Q: What does ωB97X-D3(BJ) give for gaseous RhOI2⁻ (triplet, anion of: diiodooxorhodium)?
A: The internuclear separation R(Rh–O) is 1.676 Å, the rhodium–iodine distance (centre to ligand) is 2.613 Å, the I-Rh-I bond angle is 146 deg and the I–Rh–O valence angle is 107 deg.

Q: What does HSE06//r2SCAN+rVV10 give for the reaction OH(surface) + 1/2 F2(g) → F(surface) + 1/2 O2(g) + 1/2 H2(g) on rearranged variant of OH/a-Al2O3 after 5.4 F-for-OH substitutions per nm² (surface area of 1.11 nm² per cell) (remark: not checked against measurements; a rebuilt layer, which a real surface needn't reach; one patch of a glass that a learned potential made)?
A: The coverage-averaged reaction energy, 0 → this coverage is -0.75 eV.

Q: What does HSE06 on r2SCAN geometries give for a Zn atom (neighbours O at 1.92, 1.96 and 1.97 Å; H at 1.68 and 1.78 Å; nearest metal Ga at 3.10 Å; 1.68 Å from the defect) at an O vacancy holding two H (charge +1; as two H on metals; the missing O was bonded to 2 Ga and 1 Zn; nearest metals Ga at 2.0 Å, Zn at 2.0 Å, Ga at 2.4 Å, Zn at 3.1 Å and Ga at 3.2 Å) in Ga-Zn-O in the amorphous phase (Ga:Zn at. ratio 1:1) (remark: a learned potential made the glass; the structure isn't a minimum in HSE06; this form is never the stable one in HSE06)?
A: The s-orbital spin population in the atom's PAW sphere is -0.008 electrons, the p-orbital spin population in the atom's PAW sphere is 0.003 electrons and the d contribution to the atomic spin moment inside the PAW sphere is 0.046 electrons.

Task: estimate the LAK ΔSCF on r2SCAN geometries result for an O atom (neighbours Ga at 1.86 Å (which has 4 O), Ga at 1.86 Å (4 O), Zn at 2.03 Å (4 O)) in amorphous InGaZnO4 of low density (4.75 g/cm³) (defect-free, quenched sample 3) (remark: not checked against measurements; a learned potential made the glass).
Answer: core-electron binding energy shift ΔCEBE of O 1s from the O mean in the defect-free film 0.20 eV

Task: estimate the r2SCAN-D4/SMD//B3LYP-D4 result for the aqueous cleavage of the Ti-N bond of TiF3-NH2 (a cluster model of the oxidised surface of a nitride of Ti) by HF with H3O⁺ (3 further explicit waters, etchant at 1 mol/L, its parts already together, a path on which the metal first binds the new group) (remark: this method missed its lab check; includes the metal's uptake of water; the metal may hold too few waters).
Answer: ΔG(separated reactants → reactant complex) at 25 °C -96.5 kJ/mol, relative Gibbs energy of TS1 (Ti-F bond forming and H transfer, 25 °C, separated reactants taken as zero) -65.1 kJ/mol, G_rel of the intermediate after coordination of a new non-water ligand to the metal and before bond cleavage (25 °C, reference: separated reactants) -125.6 kJ/mol, Gibbs free energy of TS2 (Ti–N bond cleavage with H transfer) relative to the separated reactants at 25 °C -66.3 kJ/mol and ΔG(separated reactants → product complex) at 25 °C -172.7 kJ/mol

Q: What does r2SCAN on r2SCAN+rVV10 geometries give for an N atom (in C5H15N2Si; bonded to 2 C and Si; accepting an H bond from O) of the adsorbed product of the step O-H* + SiMe2(NMe2)2 → O-SiMe(NMe2)2* + CH4 on α-cristobalite SiO2(101) surface with 4.9 single silanol groups per nm² (coverage = 0.61/nm2) (remark: the product may have lower forms)?
A: The ground-state q_Bader(N) is -1.52 e, the net Bader charge of the core-ionized nitrogen atom, core-hole charge included is -1.33 e and the Bader electrons gained by the adsorbate upon core-hole creation (overestimates the charge transfer) is 0.12.

Task: estimate the LC-ωPBE-D3(BJ)/SMD//B3LYP-D4 with no outer waters and a literature proton hydration energy result for the deprotonation of [Hf(C6H4O2)(OH)2(H2O)2] to [Hf(C6H4O2)(OH)3(H2O)]⁻ and H⁺ in aqueous solution (ligand, in any protonation state: catecholate) (remark: the same calculation in ωB97M-V/SMD missed its lab check; the method's mean absolute error on like measurements is 4.1 log units).
Answer: dissociation constant (pKa, 25 °C) 6.5

Q: What does r2SCAN+rVV10 give for a Pca2_1 ZrO2 (011) slab in vacuum (8 cation layers) (polar along c, F⁻ addition (positive face) paired with O-to-F exchange (negative face), 1 of each per cell, in-plane area 38 Å²) (remark: the same calculation in HSE06 missed its lab check; the k-mesh can miss a band edge)?
A: The ionization energy (IE) from the bulk VBM at the face with positive polarization charge is 8.49 eV and the bulk-referenced ionization potential of the negatively polarized surface is 6.53 eV.

Task: estimate the ωB97M-V/C-PCM//B3LYP-D4 result for the aqueous cleavage of the Ge-Te bond of GeH2(OH)-TeGeH3 (a cluster model of GeTe) by H3PO4 (3 further explicit waters, etchant at 1 mol/L, direct path with no adduct) (remark: this method missed its lab check; the change with temperature is unreliable; the vibrations don't confirm a saddle).
Answer: log10 of the reaction rate per bond in 1/s from the Eyring equation at 80 °C with 1 M etchant -0.8 and log10 of the reaction rate per bond in 1/s from the Eyring equation at 160 °C with 1 M etchant -0.4

Task: estimate the r2SCAN+rVV10 result for a Si adatom on Al(111).
Answer: nearest Al neighbor distance in the transition-state geometry of the most favorable hop 2.41 Å, adatom height at the transition state of the easiest hop, relative to the clean surface's outermost atom 1.65 Å and abs(μ_spin) on the adatom (Hirshfeld, easiest-hop saddle) 0.00 Bohr magnetons

Q: What does PBEsol on r2SCAN+rVV10 geometries give for a Pca2_1 HfO2 (001) slab in vacuum (6 cation layers) (polar axis along c, 1×2 supercell (52 Å²) with 2 OH⁻ adsorbed on the positive surface and 2 H⁺ on the negative surface, 2 Nd substituting for Hf and 1 oxygen vacancy, dopants in the outermost cation layer of the positive polar surface) (remark: not checked against measurements; sensitive to the arrangement of H)?
A: The vacuum-level step change ΔΔE_vac (doped minus undoped, positive minus negative side of the polarisation) is -0.40 eV.

Q: What does r2SCAN+rVV10 give for polar orthorhombic (Pca21) Hf0.5Zr0.5O2 ((011) film, +3% epitaxial strain, one Hf16Zr16O64 SQS supercell)?
A: The effective CN of Hf is 6.5, the average bond length l_av of Hf is 2.143 Å, the effective CN of Zr is 6.5, the average bond length l_av of Zr is 2.154 Å, the effective CN of O is 3.3 and the average bond length l_av of O is 2.149 Å.

Task: estimate the optB88-vdW//rev-vdW-DF2 result for Al(CH3)F2* → AlF2* + CH3* on Al-terminated RuAl(100) (remark: the same calculation in rev-vdW-DF2 missed its lab check).
Answer: activation energy (E_a) relative to the adsorbed reactant state 1.46 eV and transition-state energy referenced to the vapor-phase reactant -1.03 eV

Task: estimate the RPBE//r2SCAN+rVV10 result for the etch step (*O)(*Si)(*SiH)SiH + H2O2(g) → (*O)(*Si)SiH(OH) + *SiH(OH) (H2O2 breaking the Si-Si dimer bond; O inserted in one of its back bonds) on Si(100)-(2×1) slab fully H-capped at the dimers, one H per dimer atom (surface area of 1.18 nm² per cell) (remark: not checked against measurements).
Answer: reaction energy relative to the separated reactants -4.72 eV

Task: estimate the HSE06 (partly with r2SCAN force constants) + T-matrix and Boltzmann transport result for Rh substituting for Si in beta-SiC (charge state +1, free-carrier scattering neglected) (remark: the same calculation in r2SCAN missed its lab check on dopants that give free carriers; the defect's scattering is probably a little low; may not be converged in the phonon mesh; from a small supercell, whose images affect the defect strongly).
Answer: defect concentration n_d that lowers κ_L by 10% at 300 K 1.9e+18 cm^-3 and defect concentration n_d that lowers κ_L by 50% at 300 K 5.6e+19 cm^-3

Q: What does one-shot HSE06 on r2SCAN+rVV10 orbitals and geometries give for a slab model of the tetragonal HfO2 (101) surface (P42/nmc, free-standing, 10 cation layers) (Miller indices referred to a 3.6 × 3.6 × 5.2 Å cell, clean surface) (remark: this method missed its lab check; the k-mesh can miss a band edge)?
A: The IE from the bulk valence band edge (two-face mean) is 8.33 eV.